| Crystal | Space group | Functional | Remark | Lowest optical phonon at the zone centre (negative if imaginary) [cm⁻¹] |
|---|---|---|---|---|
| Ba₂GeO₂S₂ | P2₁/m | PBEsol | - | 51.78 |
| Co2NiAl4 | R3m | SevenNet-l3i5 (machine-learned potential) | - | 65.12 |
| Ir₈W | I4/mmm | PET-MAD-S 1.6 (machine-learned potential) | - | 86.04 |
| Mn₂ZrP₂ | I4/mmm | MACE-MPA-0 (machine-learned potential) | doubtful: it relaxed to a cell whose proportions differ from the given one's by over 8% | 102.7 |
| NbTiZrN₃ | I4mm | PBEsol | - | 155.8 |
| ordered Hg₀.₂Zn₀.₈Te | Imm2 | Stillinger-Weber (force field) | - | 40.23 |
| ZnNiY₂ | P4/mmm | PBEsol | - | 95.33 |
| Mn₂TaSi | Fm3̄m | PBEsol | - | 228.3 |
| BaCo2Si2 | I4/mmm | PBEsol | - | 119.5 |
| Rh₂Cr | P6̄2m | MACE-MPA-0 (machine-learned potential) | - | 85.62 |
| BaSrAl2 | Cmcm | MACE-MPA-0 (machine-learned potential) | - | 54.05 |
| Zn₂Au₅ | C2/c | SevenNet-0 (machine-learned potential) | - | 21.97 |
| CsAsF₄ | C2 | PET-MAD-S 1.6 (machine-learned potential) | - | 63.44 |
| Bi₄Ti | P4/mcc | PET-OMat-S (machine-learned potential) | doubtful: it relaxed to a cell whose proportions differ from the given one's by over 8% | 35.34 |
| PtIrTe₆ | R3̄ | PET-OMat-S (machine-learned potential) | - | 63.84 |
| SnZrS₄ | Cm | rVV10 | - | 22.67 |